Computed values

monoclinic SrTeO3 (P21/c, no. 14), Se atom occupying a Te lattice site, substitution level 1/8 / r2SCAN / ΔE_sub: 0.33 eV
orthorhombic Ti2Si3C5 (Imm2, no. 44), Ge atom occupying a C lattice site (next to 4 Si), substitution level 1/25 / r2SCAN+rVV10+SOC (remark: doubtful: it includes the strain energy of another functional's geometry) / ΔE_sub: 2.64 eV
monoclinic Y2Sc3In3N8 (C2/m, no. 12), Ge atom occupying a N lattice site (site 3 of 5), substitution level 1/16 / HSE06 / ΔE_sub: 5.86 eV
monoclinic CaRhGe2 (C2/m, no. 12), Cu atom occupying a Rh lattice site, substitution level 1/8 / PBEsol / ΔE_sub: 0.94 eV
rock-salt ZnO (Fm-3m, no. 225), Se atom occupying an O lattice site, substitution level 1/27 / HSE06 / ΔE_sub: 4.24 eV
monoclinic PdCo3SiGe3 (Cm, no. 8), Pt atom occupying a Pd lattice site, substitution level 1/4 / HSE06 (remark: doubtful: it includes the strain energy of another functional's geometry) / ΔE_sub: -0.15 eV
SrPdIn4 (P21/m), Y substituting for Sr, 1 in 4 / SG4 (remark: doubtful: it includes the strain energy of another functional's geometry) / ΔE_sub: -0.15 eV
orthorhombic Ba2CuO3 (Immm, no. 71), Sc atom occupying a Cu lattice site, substitution level 1/5 / PBEsol (remark: doubtful: a missing or small moment may come from starting with too little spin, or none) / ΔE_sub: -4.39 eV
CaF2 (Fm-3m), Pd substituting for Ca, 1 in 8 / HSE06 (remark: doubtful: it includes the strain energy of another functional's geometry) / ΔE_sub: 8.60 eV
C15 ZrCo2 (Fd-3m, no. 227), La atom occupying a Zr lattice site, substitution level 1/8 / optB88-vdW (remark: doubtful: it includes the strain energy of another functional's geometry) / ΔE_sub: 1.65 eV
cubic TiTaMoRh (F-43m, no. 216), Mn atom occupying a Mo lattice site, substitution level 1/8 / PBEsol / ΔE_sub: 0.32 eV
trigonal InSiS3 (P-31m, no. 162), Sb atom occupying a Si lattice site, substitution level 1/6 / rev-vdW-DF2 / ΔE_sub: 2.18 eV
rhombohedral Ti4Co3 (R-3, no. 148), Nb atom occupying a Ti lattice site (next to 7 Co and 7 Ti), substitution level 1/16 / MACE-MPA-0 (machine-learned potential) / ΔE_sub: 0.62 eV
hexagonal Ru2B3 (P63/mmc, no. 194), Se atom occupying a B lattice site (6-fold site), substitution level 1/24 / HSE06 / ΔE_sub: 4.14 eV
trigonal Hf3CrAl2C2 (P3m1, no. 156), Si atom occupying a C lattice site (next to 3 Cr and 3 Hf), substitution level 1/8 / r2SCAN (remark: doubtful) / ΔE_sub: 1.43 eV
rhombohedral Cd2Hg2SSe3 (R3m, no. 160), Te atom occupying a Se lattice site (next to 3 Cd and 1 Hg), substitution level 1/12 / PET-OMAD-S (machine-learned potential) / ΔE_sub: 0.44 eV